DFT results

Calculations on the reaction [C8H20NSi]* + Hf(NMe2)4 → NMe2* + [C8H20NSi]Hf(NMe2)3* (Hf(NMe2)4 = tetrakis(dimethylamido)hafnium) at a full inhibitor layer of (tert-butyl)(dimethylamino)dimethylsilane (bound by SiMe2(tBu)(NMe2) → SiC8H20N* + ½ H2; 2.0 per nm²) on bare W(110) (1.48 nm² cell, gas at 10 Pa) with transition-state theory on r²SCAN+rVV10 (remark: not checked against measurements; from a constrained structure, not a true saddle; with estimated vibrations) yield a log₁₀ of the Arrhenius prefactor for the surface reaction starting from the adsorbed state, in s⁻¹, at 250 °C of 8.5 and a log10 of the forward rate constant from the adsorbed state (s⁻¹) at 250 °C of -28.0.
With transition-state theory on r²SCAN+rVV10, we obtain for the reaction [C2H5O]* + HfCl4 → Cl* + [C2H5O]HfCl3 at a full inhibitor layer of ethanol (bound by EtOH → C2H5O* + ½ H2; 6.7 per nm²) on clean TiN(100) (1.78 nm² cell, gas at 10 Pa) (remark: not checked against measurements; from a constrained structure, not a true saddle; the constraint may raise the top; with estimated vibrations) a log₁₀ of the Arrhenius prefactor for the surface reaction starting from the adsorbed state, in s⁻¹, at 250 °C of 11.6 and a log10 of the forward rate constant from the adsorbed state (s⁻¹) at 250 °C of -3.5.
Calculations on the reaction [C6H6N]* + Hf(NO3)4 → NO3* + [C6H6N]Hf(NO3)3 at a full inhibitor layer of aniline (bound by aniline + OH* → C6H6N* + H2O; 4.2 per nm²) on amorphous HfO$_{2}$ surface bearing 6.7 OH groups per nm² (1.19 nm² cell, gas at 10 Pa) with transition-state theory on r²SCAN+rVV10 (remark: not checked against measurements; from a constrained structure, not a true saddle; one patch of a glass that a learned potential made; the true top may be higher; with estimated vibrations) yield a log₁₀ of the Arrhenius prefactor for the surface reaction starting from the adsorbed state, in s⁻¹, at 250 °C of 10.1, a log10 of the forward rate constant from the adsorbed state (s⁻¹) at 250 °C of -3.8, a log10(k$_{rev}$/s⁻¹) at 250 °C of -5.1 and a log10 γ (γ = reaction probability per collision) at 250 °C of -17.6.
Calculations on the reaction O-H* + Ru(tmm)(CO)3 → O-Ru(CO)3(tmm·H)* (Ru(tmm)(CO)3 = tricarbonyl(trimethylenemethane)ruthenium) at a full inhibitor layer of 1,3-diisopropylimidazol-2-ylidene (bound by IiPr + H* → C9H17N2*; 0.7 per nm²) on model SiOCH: methylated a-SiO$_{2}$, 2.8 Si-CH$_{3}$ nm⁻², 1.4 OH nm⁻² (1.45 nm² cell, gas at 10 Pa) with transition-state theory on r²SCAN+rVV10 (remark: not checked against measurements; one patch of a glass that a learned potential made; the slab may have a lower form; with estimated vibrations) yield a log₁₀ of the Arrhenius prefactor for the surface reaction starting from the adsorbed state, in s⁻¹, at 250 °C of 13.1 and a log10 of the forward rate constant from the adsorbed state (s⁻¹) at 250 °C of -12.1.